Computed values

| formula | symmetry | case | theory | remark | result |
|---|---|---|---|---|---|
| BCl3 | P63/m | - | r²SCAN+D3(BJ) | - | lowest optical phonon frequency at Γ (imaginary shown as negative) 42.11 cm⁻¹ |
| GdScO3 | Pnma | -1% uniaxial strain along [001] | HSE06 | - | lowest optical phonon frequency at Γ (imaginary shown as negative) 85.83 cm⁻¹ |
| rhombohedral CaHgI2 | R-3m, No. 166 | +3% equibiaxial strain in (11-20) | r2SCAN | - | lowest optical phonon frequency at Γ (imaginary shown as negative) 12.36 cm⁻¹; mean electronic dielectric constant ε_∞ 3.405; static refractive index n(0) averaged over directions 1.845 |
| tetragonal ZrTa2N | P4/nmm, No. 129 | - | r2SCAN | - | lowest optical phonon frequency at Γ (imaginary shown as negative) 76.46 cm⁻¹ |
| MgGeN2 | R-3m | +3% biaxial strain in the (10-10) plane | PBEsol | - | lowest optical phonon frequency at Γ (imaginary shown as negative) 170.0 cm⁻¹; κ_l,avg (300 K) 10.66 W/m·K; basal-plane (⊥ c) lattice thermal conductivity at room temperature 12.06 W/m·K; lattice contribution to the c-axis thermal conductivity at room temperature 7.854 W/m·K; directionally averaged lattice thermal conductivity at room temperature without isotope scattering 10.99 W/m·K |
| tetragonal Zr2CuSn | P4/mmm, No. 123 | - | optPBE-vdW | - | lowest optical phonon frequency at Γ (imaginary shown as negative) 86.84 cm⁻¹ |
| Ca2HfVSb4 | P2/m | on the lattice of Ca2HfZrSb4 | r2SCAN | - | lowest optical phonon frequency at Γ (imaginary shown as negative) 57.46 cm⁻¹ |
| triclinic CsTlCu2Br3Cl | P1, No. 1 | - | PBEsol | - | lowest optical phonon frequency at Γ (imaginary shown as negative) 18.67 cm⁻¹; mean electronic dielectric constant ε_∞ 3.830; static refractive index n(0) averaged over directions 1.957 |
| tetragonal WNbGeSi3 | P4/mmm, No. 123 | - | PBEsol | - | lowest optical phonon frequency at Γ (imaginary shown as negative) 88.17 cm⁻¹; phonon resistivity ρ_ph perpendicular to c at room temperature 12.98 uOhm cm; c-axis electron-phonon resistivity at room temperature 43.97 uOhm cm; λ 0.187; electron mean free path at room temperature 13.61 nm |
| tetragonal Rb2HgF5 | P4/mmm, No. 123 | - | r2SCAN | - | lowest optical phonon frequency at Γ (imaginary shown as negative) 36.78 cm⁻¹ |
| orthorhombic InBiO4 | Cmmm, No. 65 | -1.5% equibiaxial strain in (001) | PBEsol | doubtful | lowest optical phonon frequency at Γ (imaginary shown as negative) 31.89 cm⁻¹ |
| rhombohedral Al5N3P2 | R-3m, No. 166 | - | r2SCAN | - | lowest optical phonon frequency at Γ (imaginary shown as negative) 120.0 cm⁻¹ |
| orthorhombic Au2AgPd3In2 | C222, No. 21 | - | PBEsol | - | lowest optical phonon frequency at Γ (imaginary shown as negative) 51.63 cm⁻¹ |
| tetragonal Cu2CdSnTe4 | I-42m, No. 121 | ε_[001] = -1.6%, uniaxial | PBEsol | - | lowest optical phonon frequency at Γ (imaginary shown as negative) 40.65 cm⁻¹ |
| PS2 | C2/m | - | rVV10 | - | lowest optical phonon frequency at Γ (imaginary shown as negative) -216.1 cm⁻¹ |
| orthorhombic TiMoRuPt | Pmmm, No. 47 | - | PET-MAD-S 1.6 (machine-learned potential) | - | lowest optical phonon frequency at Γ (imaginary shown as negative) 78.48 cm⁻¹ |
| rhombohedral NaZnSeH | R-3m, No. 166 | +1.5% equibiaxial strain in (11-20) | r2SCAN | - | lowest optical phonon frequency at Γ (imaginary shown as negative) 47.17 cm⁻¹; mean electronic dielectric constant ε_∞ 4.579; static refractive index n(0) averaged over directions 2.140 |
| orthorhombic V2HfWS8 | Pmm2, No. 25 | - | r²SCAN+D3(BJ) | - | lowest optical phonon frequency at Γ (imaginary shown as negative) 22.74 cm⁻¹ |
| 3R-NbS2 | - | shear strain of +1.5% between the [11-20] and [0001] directions | GFN1-xTB (tight binding) | doubtful: it relaxed to a cell whose proportions differ from the given one's by over 8% | lowest optical phonon frequency at Γ (imaginary shown as negative) 151.2 cm⁻¹ |
| rhombohedral CsSbSTe | R3m, No. 160 | - | GAM | - | lowest optical phonon frequency at Γ (imaginary shown as negative) -60.15 cm⁻¹; mean electronic dielectric constant ε_∞ 9.966; static refractive index n(0) averaged over directions 3.157 |
| SnGe3O6 | R3 | at 1 GPa | optB88-vdW | - | lowest optical phonon frequency at Γ (imaginary shown as negative) 125.9 cm⁻¹ |
| trigonal SrMgCu2Ga2 | P-3m1, No. 164 | - | PET-OMAD-S (machine-learned potential) | - | lowest optical phonon frequency at Γ (imaginary shown as negative) 84.48 cm⁻¹ |
| tetragonal ScRh2NiB | P4/mmm, No. 123 | - | PET-OMat-S (machine-learned potential) | - | lowest optical phonon frequency at Γ (imaginary shown as negative) 115.3 cm⁻¹ |
| tetragonal Al3P2As | I-4m2, No. 119 | +1.5% biaxial (001) strain at constant perpendicular cell length | GFN1-xTB (tight binding) | - | lowest optical phonon frequency at Γ (imaginary shown as negative) 86.31 cm⁻¹ |